{"compound": "monoclinic HfO2", "space_group": "P21/c", "system": "interstitial W, net spin 1 μB at charge -1 and 0 μB at charge -2", "method": "DD-r2SCAN", "remark": "such values missed their lab check", "vertical optical transition energy for electron ionization at q = -2 [eV]": 1.71}
{"compound": "ordered Hf0.5Zr0.5O2", "space_group": "Pc, #7", "system": "N interstitial defect, total magnetic moment 0 μB for q = -1 and 1 μB for q = -2", "method": "HISS", "remark": "one charge is never the lowest (negative U); such values missed their lab check", "vertical optical transition energy for electron ionization at q = -2 [eV]": 4.95}